Calculated properties

Formula  System  Functional  Remark  Initial-state ΔBE(O 1s) vs. the O mean in the defect-free film [eV]  Initial-state O 1s core-level shift (CLS) from the same atom's binding energy in the pristine structure [eV]
amorphous In-Ga-Zn-O (In:Ga:Zn = 3:1:1)  O atom (bonded to 3 In; 3.70 Å from the defect) at an O vacancy (charge 0; the missing O was bonded to 3 In; nearest metals In at 1.7 Å, In at 2.0 Å, In at 2.6 Å, Zn at 3.3 Å and In at 3.6 Å)  r²SCAN  not checked against measurements; a learned potential made the glass; with the core hole its sign may differ  -0.33  -0.21
reduced-density amorphous InGaZnO₄ (ρ = 5.24 g cm⁻³)  O atom (neighbours Ga at 1.93 Å (which has 4 O), Ga at 1.96 Å (4 O), Zn at 2.14 Å (4 O), In at 2.41 Å (5 O); 3.15 Å from the defect) at an O vacancy holding two H (charge 0; as two H on metals; the missing O was bonded to 2 In and 2 Zn; nearest metals Zn at 2.1 Å, In at 2.2 Å, Zn at 2.6 Å, In at 3.2 Å and Ga at 3.4 Å)  r²SCAN  not checked against measurements; a learned potential made the glass; includes a lasting rearrangement of the glass; with the core hole its sign may differ  1.00  0.69
In-Zn-O in the amorphous phase (In:Zn at. ratio 1:1)  O atom (of a hydroxyl; neighbours In at 2.20 Å (which has 4 O), In at 2.24 Å (6 O), In at 2.27 Å (5 O); H at 1.007 Å; 1.01 Å from the defect) at interstitial H (charge -1; as a hydroxyl; nearest metals Zn at 2.3 Å, In at 2.5 Å, In at 2.6 Å, In at 2.8 Å and In at 2.8 Å)  r²SCAN  not checked against measurements; a learned potential made the glass; metals trap two of the electrons, and in HSE06 such forms are almost never as stable as charge +1; includes a lasting rearrangement of the glass; without the cell's charged background, about 0.2 eV higher per unit of positive charge; with the core hole its sign may differ  0.54  0.29
In-Ga-O in the amorphous phase (In:Ga at. ratio 1:1)  O atom (bonded to 3 In and 1 Ga; 2.90 Å from the defect) at an O vacancy holding one H (charge +1; as H on metal; the missing O was bonded to 3 In and 1 Ga; nearest metals Ga at 1.9 Å, In at 2.2 Å, In at 2.5 Å, In at 2.8 Å and In at 3.2 Å)  r²SCAN  not checked against measurements; a learned potential made the glass; without the cell's charged background, about 0.2 eV higher per unit of positive charge; with the core hole its sign may differ  -0.23  -0.04
amorphous In-Ga-Zn-O (In:Ga:Zn = 2:1:2)  O atom (neighbours Ga at 1.88 Å (which has 4 O), Zn at 2.07 Å (4 O), In at 2.25 Å (6 O), In at 2.37 Å (5 O); 2.31 Å from the defect) at an O vacancy (charge +2; the missing O was bonded to 2 In and 1 Zn; nearest metals In at 2.1 Å, In at 2.4 Å, Zn at 2.7 Å, Ga at 3.1 Å and Zn at 3.4 Å)  r²SCAN  not checked against measurements; a learned potential made the glass; without the cell's charged background, about 0.2 eV higher per unit of positive charge; with the core hole its sign may differ  0.69  1.19
amorphous In-Ga-Zn-O (In:Ga:Zn = 5:1:3)  O atom (bonded to 2 In and 2 Zn; 3.69 Å from the defect) at an O vacancy (charge +2; the missing O was bonded to 2 In and 1 Zn; nearest metals Zn at 2.0 Å, In at 2.4 Å, In at 2.5 Å, In at 3.4 Å and In at 3.5 Å)  r²SCAN  not checked against measurements; a learned potential made the glass; without the cell's charged background, about 0.2 eV higher per unit of positive charge; with the core hole its sign may differ  0.46  0.04
amorphous In-Ga-Zn-O (In:Ga:Zn = 2:1:1)  O atom (bonded to 3 In and 1 Zn; to 2 In and 1 Zn without the defect; 3.61 Å from the defect) at interstitial H (charge -1; as a hydroxyl; nearest metals Ga at 2.4 Å, In at 2.7 Å, In at 2.7 Å, In at 2.8 Å and In at 2.8 Å)  r²SCAN  not checked against measurements; a learned potential made the glass; metals trap two of the electrons, and in HSE06 such forms are almost never as stable as charge +1; without the cell's charged background, about 0.2 eV higher per unit of positive charge; with the core hole its sign may differ  -0.31  -0.09
In-Zn-O in the amorphous phase (In:Zn at. ratio 5:1)  O atom (bonded to 3 In and 1 Zn; 3.63 Å from the defect) at an O vacancy holding two H (charge +2; as one H on metal and a hydroxyl; the missing O was bonded to 4 In and 1 Zn; nearest metals Zn at 2.0 Å, In at 2.3 Å, In at 2.6 Å, In at 2.7 Å and In at 2.8 Å)  r²SCAN  not checked against measurements; a learned potential made the glass; without the cell's charged background, about 0.2 eV higher per unit of positive charge; with the core hole its sign may differ  -0.21  0.14